GaN, B at the Ga position neighboring a vacancy on the Ga sublattice, charge 0, spin 3/2, about C1 symmetry, nucleus: Ga with 4 N at 1.92 to 2.00 Å, 2.0 Å from the atom with the most spin
functional: PBEsol on HSE06 geometries
remark: the isotropic part lacks core polarization
gallium-69 contact hyperfine constant: -28.1 MHz
dipolar hyperfine coupling T(⁶⁹Ga) (A∥ = A_iso + 2T): 1.05 MHz

InGaZnO4 (P2/m, No. 10), Tc at the Ga position, Ga and Zn ordered in rows, charge +2, spin 1, about Cs symmetry, nucleus: Ga with 4 O at 1.85 to 1.90 Å, 3.26 Å from the atom with the most spin
functional: HSE06 hybrid DFT
remark: the isotropic part lacks core polarization
gallium-69 contact hyperfine constant: 22.7 MHz
dipolar hyperfine coupling T(⁶⁹Ga) (A∥ = A_iso + 2T): 1.49 MHz